Simulation summary

- VWRh6 (space group No. 187), N_{i}^×, 24-atom host supercell: r2SCAN largest host-atom relaxation distance 0.136 angstrom
- Li2UMo2O10 (space group No. 2), V_{O}^× (site 4 of 5), 30-atom host supercell: r2SCAN largest host-atom relaxation distance 0.299 angstrom
- rock-salt LaSb (space group Fm-3m), neutral H interstitial, 32-atom cell: r2SCAN largest host-atom relaxation distance 0.197 angstrom
- silicon pyrophosphate (space group No. 14), V_{O}^× (site 2 of 4), 40-atom host supercell: HSE06 largest host-atom relaxation distance 0.224 angstrom